First-principles data

With r2SCAN meta-GGA, we obtain for vanadyl hydroxide (C2/c, no. 15) (bands: r2scan) a bandwidth W of the frontier d band of 2.18 eV, a t$_{max}$ (frontier d bands) of 0.240 eV, a dimension of the network formed by the dominant hoppings t$_{ij}$ of 2 and a frontier d-level spread of 1.13 eV. With r2SCAN meta-GGA, we obtain for beta-potassium tetrafluoroargentate(II) (bands: r2scan) a bandwidth W of the frontier d band of 0.52 eV, a t$_{max}$ (frontier d bands) of 0.084 eV, a dimension of the network formed by the dominant hoppings t$_{ij}$ of 1 and a frontier d-level spread of 0.00 eV. With r2SCAN meta-GGA, we obtain for NaV$_2$O$_2$F$_5$ (I4/mmm, no. 139) (bands: r2scan) a bandwidth W of the frontier d band of 1.15 eV, a t$_{max}$ (frontier d bands) of 0.137 eV, a dimension of the network formed by the dominant hoppings t$_{ij}$ of 2 and a frontier d-level spread of 0.00 eV. With r2SCAN meta-GGA, we obtain for VOF$_2$·H$_2$O (Pc, no. 7) (bands: r2scan) a bandwidth W of the frontier d band of 0.79 eV, a t$_{max}$ (frontier d bands) of 0.105 eV, a dimension of the network formed by the dominant hoppings t$_{ij}$ of 2 and a frontier d-level spread of 0.00 eV. Calculations on vanadyl molybdate (P4/n, no. 85) with DFT (PBEsol) yield a bandwidth W of the frontier d band of 1.27 eV, a t$_{max}$ (frontier d bands) of 0.147 eV, a dimension of the network formed by the dominant hoppings t$_{ij}$ of 2 and a frontier d-level spread of 0.00 eV. With r2SCAN meta-GGA, we obtain for ThVO$_4$ (P4/nmm, no. 129) (bands: r2scan) a bandwidth W of the frontier d band of 1.09 eV, a t$_{max}$ (frontier d bands) of 0.127 eV, a dimension of the network formed by the dominant hoppings t$_{ij}$ of 2 and a frontier d-level spread of 0.00 eV. With r2SCAN meta-GGA, we obtain for K2NbI4F2 (I4/mmm) (bands: r2scan) a bandwidth W of the frontier d band of 0.50 eV, a t$_{max}$ (frontier d bands) of 0.061 eV, a dimension of the network formed by the dominant hoppings t$_{ij}$ of 2 and a frontier d-level spread of 0.00 eV. Calculations on Li2AgO2 (C2/m) (bands: r2scan) with r2SCAN meta-GGA yield a bandwidth W of the frontier d band of 1.09 eV, a t$_{max}$ (frontier d bands) of 0.097 eV, a dimension of the network formed by the dominant hoppings t$_{ij}$ of 2 and a frontier d-level spread of 0.00 eV. With r2SCAN meta-GGA, we obtain for K2Cu3Cl2F6 (R-3m) (bands: r2scan) a bandwidth W of the frontier d band of 0.90 eV, a t$_{max}$ (frontier d bands) of 0.144 eV, a dimension of the network formed by the dominant hoppings t$_{ij}$ of 2 and a frontier d-level spread of 0.17 eV. With r2SCAN meta-GGA, we obtain for Cu(OH)Cl (P21/c) (bands: r2scan) a bandwidth W of the frontier d band of 1.43 eV, a t$_{max}$ (frontier d bands) of 0.193 eV, a dimension of the network formed by the dominant hoppings t$_{ij}$ of 2 and a frontier d-level spread of 0.63 eV. Calculations on rubidium tetrachlorocuprate (Cmce, no. 64) with DFT (PBEsol) yield a bandwidth W of the frontier d band of 0.59 eV, a t$_{max}$ (frontier d bands) of 0.070 eV, a dimension of the network formed by the dominant hoppings t$_{ij}$ of 1 and a frontier d-level spread of 0.00 eV. Calculations on MgV$_2$O$_5$ (Cmcm, no. 63) with DFT (PBEsol) yield a bandwidth W of the frontier d band of 1.06 eV, a t$_{max}$ (frontier d bands) of 0.100 eV, a dimension of the network formed by the dominant hoppings t$_{ij}$ of 2 and a frontier d-level spread of 0.00 eV. Calculations on copper hydroxyfluoride (P2$_1$, no. 4) with DFT (PBEsol) yield a bandwidth W of the frontier d band of 1.42 eV, a t$_{max}$ (frontier d bands) of 0.143 eV, a dimension of the network formed by the dominant hoppings t$_{ij}$ of 2 and a frontier d-level spread of 0.00 eV. With DFT (PBEsol), we obtain for VF4 (P21/c) a bandwidth W of the frontier d band of 1.35 eV, a t$_{max}$ (frontier d bands) of 0.151 eV, a dimension of the network formed by the dominant hoppings t$_{ij}$ of 2 and a frontier d-level spread of 0.41 eV. Calculations on CaV2O5 (Cmcm) (bands: r2scan) with r2SCAN meta-GGA yield a bandwidth W of the frontier d band of 1.04 eV, a t$_{max}$ (frontier d bands) of 0.168 eV, a dimension of the network formed by the dominant hoppings t$_{ij}$ of 1 and a frontier d-level spread of 0.00 eV.